{"formula": "chalcopyrite ZnSnSb2", "case": "uniaxial [001] strain of +0.8%", "xc": "PET-MAD-S 1.6 (machine-learned potential)", "mean atomic volume [Å^3/atom]": 31.5}
{"formula": "CeRuPO", "sg": "P4/nmm, tetragonal", "case": "pressure: 5 GPa", "xc": "PBEsol", "remark": "doubtful: the average over energy may be far from the value at the Fermi level itself, and can even change the other way", "mean density of states in a window of roughly ±0.2 eV centred on EF [states/eV per atom]": 1.136, "spin polarization around the Fermi energy [%]": 44.13}